Compound & Symmetry & Case & Theory & Remark & Result \\
\hline
rhombohedral Ca2LaTaO6 & R-3 & - & PBE0 & - & calculated smallest valence-to-conduction band gap at the same k-point 6.258 eV \\
cubic RbSrMg4 & F-43m & - & HSE06 & doubtful & average DOS within approximately ±0.2 eV of the Fermi level 0.731 states/eV per atom \\
tetragonal CuIn2PSe2 & I-4m2 & pressurized to 4 GPa & PET-OMAD-S (machine-learned potential) & - & lowest optical phonon frequency at Γ (imaginary shown as negative) 41.29 cm-1 \\
cubic LiTaIrAl & F-43m & pressurized to 12 GPa & MACE-MPA-0 (machine-learned potential) & - & mean atomic volume 14 A^3/atom \\